clean Ru(0001), reaction Ru(EtCp)2 → C14H17Ru* + H* (by C-H scission; Ru(EtCp)2 = bis(ethylcyclopentadienyl)ruthenium) at a full inhibitor layer of butyl(dimethylamino)dimethylsilane (bound by SiMe2(nBu)(NMe2) → SiC8H20N* + ½ H2; 1.9 per nm²), 1.57 nm² slab cell, gas phase at 10 Pa; transition-state theory on r2SCAN+rVV10 (remark: not checked against measurements; an unconfirmed saddle; the inhibitors move aside, over an unknown barrier; with estimated vibrations); Arrhenius activation energy at 250 °C, relative to the adsorbed state: 0.65 eV; log10 of the prefactor of the reaction from the adsorbed state in s⁻¹ at 250 °C: 12.8; log k (base 10, k in s⁻¹) for the surface reaction from the adsorbed state at 250 °C: 6.6; log10 of the backward rate constant (s⁻¹) at 250 °C: 6.9; log10 γ (γ = reaction probability per collision) at 250 °C: -5.1
clean Cu(111), reaction Ru(EtCp)2 → C14H17Ru* + H* (by C-H scission; Ru(EtCp)2 = bis(ethylcyclopentadienyl)ruthenium) at a full inhibitor layer of p-toluidine (bound by toluidine → C7H8N* + ½ H2; 4.0 per nm²), less one molecule per cell,, 1.48 nm² periodic slab model; optB88-vdW//r2SCAN+rVV10 (remark: not checked against measurements; the inhibitors move aside, over an unknown barrier); reaction energy to the adsorbed products, relative to the separated reactants: -0.38 eV
clean W(110), MoO2Br2 adsorbed on a full inhibitor layer of bis(dimethylamino)dimethylsilane (bound by SiMe2(NMe2)2 → SiC4H12N* + C2H6N*; 1.3 per nm²), 1.48 nm² slab cell, gas phase at 10 Pa; transition-state theory on r2SCAN+rVV10 (remark: not checked against measurements; with estimated vibrations); log10 θeq of the intact molecule at 400 °C, neglecting reactions: -4.5
methylated amorphous SiO2 (a model of SiOCH), with 2.8 Si-CH3 and 1.4 OH per nm², carrying the product of O-H* + Mo(cht)(CO)3 → O-Mo(CO)3(cht·H)*, reaction Mo(CO)3(cht·H)* + H2 → Mo(CO)2(cht·H)(H2)* + CO, 1.45 nm² slab cell, gas phase at 10 Pa; transition-state theory on HSE06-D3(BJ)//r2SCAN+rVV10 (remark: not checked against measurements; an unconfirmed saddle; one patch of a glass that a learned potential made; the ligand could probably leave far faster unaided; the precursor's own reaction is doubtful; the slab may have a lower form; with estimated vibrations); log k (base 10, k in s⁻¹) for the surface reaction from the adsorbed state at 250 °C: 1.5
non-crystalline HfO2 with 6.7 surface OH groups per square nanometer, reaction O-H* + Mo(cht)(CO)3 → O-Mo(CO)3(cht·H)* (Mo(cht)(CO)3 = tricarbonyl(cycloheptatriene)molybdenum), 1.19 nm² periodic slab model; HSE06-D3(BJ)//r2SCAN+rVV10 (remark: r2SCAN+rVV10 missed its lab check on barriers; a higher saddle may lie on the way; a lower path may exist; one patch of a glass that a learned potential made); ΔE‡ (from the adsorbed state): 1.88 eV; apparent barrier (transition state vs. separated reactants): 0.48 eV
non-crystalline Al2O3 with 7.2 surface OH groups per square nanometer, reaction O-[C10H23Si]* + MoO2Cl2 → O-MoOCl2(O[C10H23Si])* at a full inhibitor layer of (dimethylamino)dimethyl(octyl)silane (bound by SiMe2(nOct)(NMe2) + H* → SiC10H23* + C2H7N; 2.7 per nm²), less one molecule per cell,, 1.11 nm² slab cell, gas phase at 10 Pa; transition-state theory on optB88-vdW//r2SCAN+rVV10 (remark: not checked against measurements; one patch of a glass that a learned potential made; the slab has a lower form; with estimated vibrations); log k (base 10, k in s⁻¹) for the surface reaction from the adsorbed state at 400 °C: 2.7
pristine TiN(100), reaction Ru(EtCp)(NC4H4) → Ru(NC4H4)* + EtCp* (Ru(EtCp)(NC4H4) = (ethylcyclopentadienyl)(pyrrolyl)ruthenium), 1.16 nm² periodic slab model; RPBE//r2SCAN+rVV10 (remark: not checked against measurements); reaction energy to the adsorbed products, relative to the separated reactants: 1.06 eV